Calculated properties

| Compound | System | Theory | Remark | Quadrupole coupling C_Q of ⁷¹Ga [MHz] |
|---|---|---|---|---|
| amorphous-phase InGaZnO₄ | Ga atom (bonded to 4 O at 1.83 to 1.86 Å), defect-free quenched configuration #4 | HSE06 on r²SCAN geometries | such values missed their lab check; a learned potential made the glass | 20.5 |